DFT results

r²SCAN gives LaMgGa₂ in Pnma an electron occupation of the 5d subshell per lanthanum atom of 2.2, an EF-referenced center of mass of the occupied La 5d partial DOS of -1.58 eV, an electron occupation of the 4f subshell per lanthanum atom of 0.1, an EF-referenced center of mass of the occupied La 4f partial DOS of -1.17 eV, an electron occupation of the 4s subshell per gallium atom of 1.2 and an EF-referenced center of mass of the occupied Ga 4s partial DOS of -6.20 eV.
r²SCAN gives CmPt₂Sn in P6₃/mmc a Cm 6d orbital occupancy per atom of 2.2, a mean energy of the occupied curium 6d states measured from EF of -3.13 eV, a Cm 5f orbital occupancy per atom of 7.1, a mean energy of the occupied curium 5f states measured from EF of -3.20 eV, an electron occupation of the 5d subshell per platinum atom of 9.0 and an EF-referenced center of mass of the occupied Pt 5d partial DOS of -3.40 eV.
r²SCAN gives Zr₄CoCu in P4/mcc an electron occupation of the 4d subshell per zirconium atom of 3.1, an EF-referenced center of mass of the occupied Zr 4d partial DOS of -1.57 eV, an electron occupation of the 3d subshell per cobalt atom of 7.9, an EF-referenced center of mass of the occupied Co 3d partial DOS of -1.99 eV, an electron occupation of the 3d subshell per copper atom of 9.6 and an EF-referenced center of mass of the occupied Cu 3d partial DOS of -3.64 eV.
r²SCAN gives TiTa₂ in P4₂/mnm an electron occupation of the 3d subshell per titanium atom of 2.9, an EF-referenced center of mass of the occupied Ti 3d partial DOS of -1.13 eV, an electron occupation of the 5d subshell per tantalum atom of 4.1 and an EF-referenced center of mass of the occupied Ta 5d partial DOS of -1.50 eV.
r²SCAN gives HfZrNi₄In₂ in P-6m2 an electron occupation of the 5s subshell per indium atom of 1.2, an EF-referenced center of mass of the occupied In 5s partial DOS of -6.53 eV, an electron occupation of the 5p subshell per indium atom of 2.5 and an EF-referenced center of mass of the occupied In 5p partial DOS of -3.06 eV.
r²SCAN gives Mo2Co3Ir3 in P-6m2 an electron occupation of the 4d subshell per molybdenum atom of 5.3, an EF-referenced center of mass of the occupied Mo 4d partial DOS of -3.39 eV, an electron occupation of the 3d subshell per cobalt atom of 7.7, an EF-referenced center of mass of the occupied Co 3d partial DOS of -2.27 eV, an electron occupation of the 5d subshell per iridium atom of 7.9 and an EF-referenced center of mass of the occupied Ir 5d partial DOS of -3.93 eV.
r2SCAN+rVV10 predicts that Ba2As2Te5 in P21 has an electron occupation of the 5p subshell per barium atom of 6.0, a DOS-weighted average of E − E_VBM over occupied Ba 5p states of -13.22 eV, an electron occupation of the 4s subshell per arsenic atom of 1.8, a DOS-weighted average of E − E_VBM over occupied As 4s states of -10.87 eV, an electron occupation of the 4p subshell per arsenic atom of 3.1 and a DOS-weighted average of E − E_VBM over occupied As 4p states of -3.89 eV.
r²SCAN gives La3Ir2Pd2Ge4 in Immm an electron occupation of the 5d subshell per lanthanum atom of 2.0, an EF-referenced center of mass of the occupied La 5d partial DOS of -2.63 eV, an electron occupation of the 4f subshell per lanthanum atom of 0.2, an EF-referenced center of mass of the occupied La 4f partial DOS of -1.93 eV, an electron occupation of the 5d subshell per iridium atom of 8.0 and an EF-referenced center of mass of the occupied Ir 5d partial DOS of -3.20 eV.
r²SCAN gives CsTl2AlF6 in R-3m an electron occupation of the 5p subshell per cesium atom of 5.9, a DOS-weighted average of E − E_VBM over occupied Cs 5p states of -5.76 eV, an electron occupation of the 6s subshell per thallium atom of 1.8, a DOS-weighted average of E − E_VBM over occupied Tl 6s states of -1.79 eV, an electron occupation of the 6p subshell per thallium atom of 0.5 and a DOS-weighted average of E − E_VBM over occupied Tl 6p states of -2.59 eV.
r²SCAN gives NbVMo in Imma an electron occupation of the 4d subshell per niobium atom of 4.1, an EF-referenced center of mass of the occupied Nb 4d partial DOS of -1.95 eV, an electron occupation of the 3d subshell per vanadium atom of 3.9, an EF-referenced center of mass of the occupied V 3d partial DOS of -1.70 eV, an electron occupation of the 4d subshell per molybdenum atom of 5.3 and an EF-referenced center of mass of the occupied Mo 4d partial DOS of -2.50 eV.
r²SCAN gives UNiAs2 in P4/nmm an electron occupation of the 6d subshell per uranium atom of 2.8, an electron occupation of the 5f subshell per uranium atom of 3.0, an EF-referenced center of mass of the occupied U 5f partial DOS of -0.73 eV, an electron occupation of the 3d subshell per nickel atom of 8.9, an EF-referenced center of mass of the occupied Ni 3d partial DOS of -1.91 eV and an electron occupation of the 4s subshell per arsenic atom of 1.5.
r²SCAN gives Y₄RuSb in C2/c an electron occupation of the 4d subshell per yttrium atom of 2.0, an EF-referenced center of mass of the occupied Y 4d partial DOS of -1.74 eV, an electron occupation of the 4d subshell per ruthenium atom of 7.4, an EF-referenced center of mass of the occupied Ru 4d partial DOS of -2.20 eV, an electron occupation of the 5s subshell per antimony atom of 1.5 and an EF-referenced center of mass of the occupied Sb 5s partial DOS of -9.83 eV.
r²SCAN predicts that YPd₂ in P6/mmm has an electron occupation of the 4d subshell per yttrium atom of 1.8, an EF-referenced center of mass of the occupied Y 4d partial DOS of -2.67 eV, an electron occupation of the 4d subshell per palladium atom of 9.4 and an EF-referenced center of mass of the occupied Pd 4d partial DOS of -2.96 eV.
r²SCAN predicts that Sc₂IrAl in P4/mmm has an electron occupation of the 3d subshell per scandium atom of 1.9, an EF-referenced center of mass of the occupied Sc 3d partial DOS of -2.52 eV, an electron occupation of the 5d subshell per iridium atom of 8.1, an EF-referenced center of mass of the occupied Ir 5d partial DOS of -3.14 eV, an electron occupation of the 3p subshell per aluminum atom of 2.5 and an EF-referenced center of mass of the occupied Al 3p partial DOS of -2.64 eV.
r2SCAN+rVV10 predicts that C₆H₇K₂NO₉S in P-1 has an electron occupation of the 3p subshell per potassium atom of 6.0, a DOS-weighted average of E − E_VBM over occupied K 3p states of -11.90 eV, an electron occupation of the 2p subshell per carbon atom of 2.6, a DOS-weighted average of E − E_VBM over occupied C 2p states of -5.10 eV, an electron occupation of the 2p subshell per oxygen atom of 4.7 and a DOS-weighted average of E − E_VBM over occupied O 2p states of -3.96 eV.
r²SCAN predicts that Fe₃B in Cmcm has an electron occupation of the 3d subshell per iron atom of 6.7, an EF-referenced center of mass of the occupied Fe 3d partial DOS of -2.87 eV, an electron occupation of the 2p subshell per boron atom of 2.9 and an EF-referenced center of mass of the occupied B 2p partial DOS of -4.50 eV.